{"compound": "Y2HfTiC8", "space_group": "Pmmm", "system": "1 + 1 superlattice", "method": "PBEsol", "DOS within ~0.4 eV of EF [states/eV per atom]": 0.228}